Simulation summary

formula & case & theory & remark & result \\
\hline
reaction Rh(EtCp)(cod)* → Rh(cod)* + (EtCp)* on Rh(111) precovered with 5.7 NH per nm² & 1.57 nm² cell, cod: 1,5-cyclooctadiene & harmonic transition-state theory on RPBE//rev-vdW-DF2 & any barrier to entering the layer is left out; the saddle is mainly another motion than the bond's breaking; may be too fast, as any rise to the separated fragments isn't counted & log10 of the reaction probability per collision from the gas (300 °C, if the layer doesn't block it) -27.1 \\
dissociation of one (CH$_{3}$)$_{3}$CN ligand from adsorbed Mo((CH$_{3}$)$_{3}$CN)2(N(CH$_{3}$)$_{2}$)2, giving Mo((CH$_{3}$)$_{3}$CN)(N(CH$_{3}$)$_{2}$)2* and (CH$_{3}$)$_{3}$CN*, on Mo(321) at a CO precoverage of 5.4 nm⁻² & 1.67 nm² of surface per periodic cell & harmonic transition-state theory on RPBE//rev-vdW-DF2 & the barrier may be far too high, as the path may not begin at the reactant's lowest pose; the layer rearranges into a higher form than its reference, and a lower one may exist; may be too fast, as any rise to the separated fragments isn't counted & log10 of the reaction probability per collision from the gas (300 °C, if the layer doesn't block it) -34.8 \\
reaction Ir(C2H4)2(acac)* → Ir(CH3C(O)CC(CH3)O)(C2H4)2* + H* on Ir(111) precovered with 15.5 Zn per nm² & 1.61 nm² cell, acac: acetylacetonate & harmonic transition-state theory on RPBE//rev-vdW-DF2 & the barrier may be far too high, as the path may not begin at the reactant's lowest pose; may be too fast, as any rise to the separated fragments isn't counted & log10 of the reaction probability per collision from the gas (300 °C) -31.8 \\
Si$_{2}$H$_{6}$(a) → SiH$_{3}$SiH$_{2}$(a) + H(a) on the Ru(0001) surface with a preadsorbed fluorine density of 11.8 atoms/nm² & 1.02 nm² of surface per periodic cell & harmonic transition-state theory on rev-vdW-DF2 & this method missed its lab check on clean surfaces' barriers; the barrier may be too high, as the path starts above the reactants' lowest state; any barrier to entering the layer is left out; an earlier saddle may be higher & log10 of the reaction probability per collision from the gas (300 °C, if the layer doesn't block it) 0.0 \\